Computed values

Q: What does r2SCAN with semicore states give for an O atom (bonded to 3 Ga at 1.84 to 1.97 Å) (the lower in coupling of 2 such) in amorphous Ga2O3 (defect-free, quenched sample 7) (remark: such values missed their lab check; a learned potential made the glass)?
A: The quadrupole coupling C_Q of ¹⁷O is 5.53 MHz.